Simulation summary

When the reaction H2O(g) → OH* + H* (dissociative adsorption) at facing atoms of two dimer rows (bare Si and bare Si) on clean Si(001)-(2×1) surface (in-plane supercell area of 2.36 nm²) is calculated with rev-vdW-DF2//r2SCAN+rVV10 (remark: not checked against measurements), the energy change on reactant adsorption (adsorbed minus separated) is -0.81 eV. When an O atom (neighbours Ga at 1.82 Å (which has 4 O), Ga at 1.94 Å (5 O), Zn at 2.26 Å (6 O)) in gallium zinc oxide (amorphous, 5 Ga per 1 Zn) (quenched, defect-free, sample ID 5, 1 eV broadening applied, energy calibrant: measured ZnO peak) is calculated with LAK with a full core hole on r2SCAN geometries (remark: such values missed their lab check; a learned potential made the glass), the photon energy at which the O K-edge absorption cross section first reaches 0.25 Mb is 531.45 eV, the center of gravity of the O K-edge absorption from 528 to 548 eV is 538.82 eV, the energy position of peak 1 of 3 in the O K-edge X-ray absorption near-edge structure is 532.7 eV, the photon energy of O K-edge absorption peak 2 of 3 is 538.8 eV and the position of the 3rd of 3 oxygen K-edge X-ray absorption peaks is 540.8 eV. When an O atom (bonded to 1 In, 1 Ga and 1 Zn; 3.65 Å from the defect) at an O vacancy (charge +2; the missing O was bonded to 1 In and 1 Ga; nearest metals In at 2.3 Å, Zn at 2.9 Å, Ga at 3.1 Å, In at 3.2 Å and In at 3.3 Å) in a-InGaZnO4 obtained at a quenching rate of 3 K ps⁻¹ is calculated with HSE06 on r2SCAN geometries (remark: such values missed their lab check; a learned potential made the glass; includes a lasting rearrangement of the glass), the oxygen-17 quadrupolar coupling C_Q is -3.46 MHz. We ran r²SCAN on an O atom (bonded to 1 In and 2 Ga; 3.30 Å from the defect) at interstitial H (charge +1; as a hydroxyl; nearest metals Ga at 2.4 Å, In at 2.6 Å, Ga at 2.7 Å, Ga at 2.9 Å and Ga at 3.0 Å) in indium gallium oxide (amorphous, 1 In per 5 Ga) (remark: such values missed their lab check; a learned potential made the glass) and found that its oxygen-17 quadrupolar coupling C_Q is 6.39 MHz and its EFG tensor asymmetry is 0.68. When the reaction C2H2* → CHC* + H* on Si-terminated ZrSi2(021) (axes c < a < b) is calculated with harmonic transition-state theory on RPBE//rev-vdW-DF2, the lg(k_fwd/s⁻¹) at 200 °C is 4.2, the lg(k_fwd/s⁻¹) at 300 °C is 5.8, the lg(k_fwd/s⁻¹) at 400 °C is 6.9, the log10 of the reverse reaction rate per site in s⁻¹ at unit coverages and 300 °C is 7.5 and the log₁₀ of the surface reaction probability per collision from the gas phase at 300 °C is 0.0. When an O atom (bonded to 2 In, 1 Ga and 1 Zn; 2.64 Å from the defect) at interstitial H (charge -1; as H on metal; nearest metals Ga at 1.6 Å, Ga at 2.3 Å, Ga at 2.5 Å, Ga at 2.7 Å and Ga at 3.0 Å) in amorphous oxide with a metal composition of In:Ga:Zn = 2:3:1 is calculated with r²SCAN (remark: not checked against measurements; a learned potential made the glass; usually not the lowest form at this charge; without the cell's charged background, about 0.2 eV higher per unit of positive charge; with the core hole its sign may differ), the initial-state O 1s core-level binding energy shift relative to the O average in the defect-free film is 0.07 eV and the initial-state O 1s core-level binding energy shift relative to the same atom in the defect-free structure is -0.16 eV. When BF* dissociation to B* and F* on the Rh(100) surface is calculated with harmonic transition-state theory on r2SCAN+rVV10//rev-vdW-DF2 (remark: the same calculation in rev-vdW-DF2 missed its lab check on barriers), the lg(k_fwd/s⁻¹) at 200 °C is -4.6, the lg(k_fwd/s⁻¹) at 300 °C is -1.6, the lg(k_fwd/s⁻¹) at 400 °C is 0.6 and the log10 of the reverse reaction rate per site in s⁻¹ at unit coverages and 300 °C is 5.2. We ran GGA-PBEsol on randomly placed Zn atoms on Ta sites in Ta in Im-3m (concentration of 6.0 per 100 host sites) and found that its typical Zn–Zn nearest-neighbor distance is 3.64 Å, its typical dNN(Zn→Ta) is 2.80 Å and its typical Ta–Ta nearest-neighbor distance is 2.80 Å. When B/Ag(100) (single adatom) is calculated with RPBE (remark: not checked against measurements), the adatom adsorption energy, E_ads = E(slab+atom) − E(slab) − E(atom) is -3.876 eV. We ran LAK with a full core hole on r2SCAN geometries on an O atom (of a hydroxyl; neighbours Ga at 1.89 Å (which has 4 O), In at 2.16 Å (5 O), In at 2.61 Å (6 O); H at 1.040 Å; 1.04 Å from the defect) at interstitial H (charge +1; as a hydroxyl; nearest metals Ga at 2.4 Å, Ga at 2.7 Å, In at 2.8 Å, In at 2.8 Å and In at 2.8 Å) in amorphous In-Ga oxide (In:Ga = 1:1) (1 eV broadening, energy scale calibrated to ZnO's measured peak) (remark: not checked against measurements; a learned potential made the glass) and found that its peak absorption cross section at the oxygen K edge (1st peak out of 2) is 0.85 Mb and its X-ray absorption cross-section σ at the 2nd of 2 O K-edge peaks is 1.26 Mb. We ran RPBE//rev-vdW-DF2 on Co(CO)3(NO) adsorbed on the CH3-precovered (4.4 nm⁻²), Al/Co-terminated CoAl(110) surface (in-plane cell area 0.91 nm²) (remark: the same calculation in rev-vdW-DF2 missed its lab check on clean surfaces; the layer rearranges into a higher form than its reference, and a lower one may exist; an adsorbed state may be short-lived) and found that its weakening of adsorption relative to the clean surface (positive if weaker) is 0.67 eV. We ran rev-vdW-DF2 on a layer of atomic F on the Al-terminated RuAl(100) surface (9.8 F atoms/nm²) (remark: this method missed its lab check on pure metals) and found that its mean adsorption energy per F atom, F taken from gaseous HF minus ½ H2, negative if exothermic is -1.73 eV. When the Os(Ti) defect in rutile TiO2 in P42/mnm (charge +1, spin 3/2, about D2h symmetry, nucleus: O with 3 Ti at 1.89 to 2.01 Å, 4.61 Å from the atom with the most spin, mean of 4 alike) is calculated with r2SCAN on HSE06 geometries (remark: the sign means little, as η is near 1), the nuclear quadrupole coupling constant of ¹⁷O is 1.36 MHz. We ran r2SCAN with HSE06 band edges on the Na(Zn) defect in ordered Mg0.25Zn0.75Se in P-43m (ordered alloy, chemical potentials referenced to the elemental phases) (remark: not checked against measurements) and found that its defect formation energy with EF halfway between the VBM and CBM is 0.26 eV and its lowest-formation-energy charge state at midgap is -1 e. We ran PBE0-D3(BJ)//ωB97X-D3(BJ) on RuHF4 + BH3 → RuH2F3 + BH2F (gas-phase ligand exchange) (remark: not checked against measurements; a species has a lower, rearranged form; a species is a high-lying doublet, not what would really form) and found that its enthalpy of reaction at 298 K is -48.8 kJ mol⁻¹. We ran HSE06-D3(BJ)//r2SCAN+rVV10 on the etch step (*N)SiF3 + HF(g) + H2O(g) → *NH + H2O(g) + SiF4(g) (HF breaking the last Si-N back bond, with H2O as the proton's relay; once the site has reacted with 2 HF) on amorphous Si3N4 slab bearing 4.3 NH2 and 4.3 NH per square nanometer of surface (Si center with bond distances of 1.58, 1.58 and 1.58 Å to F and 1.67 Å to N before reaction, 1.67 Å bond cleaved, 1.16 nm² simulation cell) (remark: one patch of a glass that a learned potential made; one site of one small amorphous model; the surface is metastable, as it has a lower form) and found that its calculated Eg of the thin slab before reaction, surface states included is 4.66 eV, its position of the slab's highest filled level prior to reaction, with the vacuum level set to zero is -5.77 eV and its LUMO level of the slab before the etch step (E_vac = 0) is -1.10 eV. When the Pt(CH3)2(CO)···CH3CH2I precursor complex on the gas-phase oxidative-addition pathway to Pt(C2H5)(CH3)2I(CO) (singlet state) is calculated with PBE0-D3(BJ)//ωB97X-D3(BJ) (remark: not checked against measurements), the H − H(separated reactants) at 298 K is -79.7 kJ mol⁻¹. We ran TASK on interstitial H near the interface of Al2O3 on In-terminated InP(001) (1.7 Å into the InP from interface 2, the lower cation-terminated (001) face of InP against Al2O3, bonded to 1 P at charge +1, bonded to 1 P at charge -1) (remark: one site in one model; its depth differs with its charge; the same calculation in HSE06 missed its lab check) and found that its U_eff = E(q+1) + E(q−1) − 2E(q) at q = 0 is -0.13 eV. When the S(i) defect in TiC in Fm-3m (a further low-energy defect structure, host C dislodged to an off-lattice position by S taking its site, 6 Ti and 3 C around the S atom, which lies 0.03 Å from the closest ideal C site) is calculated with RPBE on rescaled r2SCAN geometries (remark: not checked against measurements; the lowest interstitial has a host atom off its site, which may take a high barrier to reach), the energy relative to r2SCAN's most stable site (S next to 6 Ti, host C displaced off the lattice sites), without zero-point energy is 0.11 eV. When an unsupported 8-cation-layer Hf0.5Zr0.5O2 (011) slab cleaved from the monoclinic P21/c phase (3 additional O incorporated as peroxide at each surface, cell area 38 Å², Hf and Zr on alternating atomic planes) is calculated with r2SCAN+rVV10 (remark: not checked against measurements), the relative change in interlayer spacing from the bulk value for cation layers 1 and 2 (layer 1 at the face with the higher vacuum level) is -5.8 %, the relative change in interlayer spacing from the bulk value for cation layers 2 and 3 (layer 1 at the face with the higher vacuum level) is 0.3 %, the relative change in interlayer spacing from the bulk value for cation layers 3 and 4 (layer 1 at the face with the higher vacuum level) is 0.5 %, the relative change in interlayer spacing from the bulk value for cation layers 4 and 5 (layer 1 at the face with the higher vacuum level) is -0.3 %, the relative change in interlayer spacing from the bulk value for cation layers 5 and 6 (layer 1 at the face with the higher vacuum level) is 2.2 % and the relative change in interlayer spacing from the bulk value for cation layers 6 and 7 (layer 1 at the face with the higher vacuum level) is -0.3 %. We ran ωB97M-V//r2SCAN+rVV10 on a neutral B atom on Ga's site in clean (11-20)-oriented GaN surface (A = 1.14 nm² per surface cell) (remark: r2SCAN+rVV10 missed its lab check) and found that its segregation energy from the fifth atomic plane to the topmost plane (negative means favourable) is -2.19 eV, its segregation energy from the fifth to the second atomic layer (negative if favourable) is -0.37 eV, its energy of segregation to atomic layer 3 from atomic layer 5 (negative values favor segregation) is 0.01 eV and its energy of the substituent in layer 4 relative to layer 5 (negative if favourable) is -0.09 eV. When a Si dangling bond (backed by three O) with P in place of the Si near the interface of SiO2 on Si0.5Ge0.5(001) strained to Si (3.2 Å into the amorphous SiO2 from interface 2) is calculated with HSE (remark: one site in one model; shallow levels aren't counted), the charge state stable throughout the band gap of Si0.5Ge0.5 is 0.00 e. When the Mg(In)-Si(In) associate in InP (charge 0, Cs symmetry, local vibrational mode: the 5th highest of 12 found about its light atoms) is calculated with r²SCAN (remark: further local modes may be missing; may lie within the host's longitudinal optical band), the harmonic wavenumber ν̃ is 357 1/cm and the harmonic vibrational wavenumber after ²⁴Mg → ²⁶Mg substitution of the defect Mg atom is 353 1/cm. When the 16 non-hydroxyl O atoms (those within 4 Å of the defect) at an O vacancy holding two H (charge +2; as one H on metal and a hydroxyl; the missing O was bonded to 1 In and 2 Ga; nearest metals Ga at 1.9 Å, Ga at 2.2 Å, In at 2.8 Å, In at 3.4 Å and In at 3.5 Å) in amorphous oxide with a metal composition of In:Ga:Zn = 3:1:1 is calculated with r²SCAN (remark: not checked against measurements; a learned potential made the glass; without the cell's charged background, about 0.2 eV higher per unit of positive charge), the initial-state ⟨EB(defect) − EB(no defect)⟩ for the O 1s level of the same atoms is 0.19 eV.